Simulation summary

With transition-state theory on rev-vdW-DF2//r²SCAN+rVV10 (no better than guessing on published processes), we obtain for the initial uptake of dicarbonyl(methylcyclopentadienyl)(nitrosyl)molybdenum after the inhibitor (dimethylamino)trimethylsilane (100 Pa; a layer with a one-molecule gap in each cell wherever it stays) on bare W(110) versus amorphous Si3N4 with 4.3 NH2 and 4.3 NH per nm² (precursor at 10 Pa) (remark: this method missed its lab check on sticking probabilities; first steps on ideal surfaces, not a film's selectivity; one patch of a glass that a learned potential made; the slab has a lower form; this approach missed its lab check on selectivity; uptake on W(110) may be too high) a log10 of the uptake rate on W(110) over that on Si3N4 (150 °C) of 12.9, a log10 of the uptake rate on W(110) over that on Si3N4 (250 °C) of 11.5 and a log10 of the uptake rate on W(110) over that on Si3N4 (350 °C) of 10.5.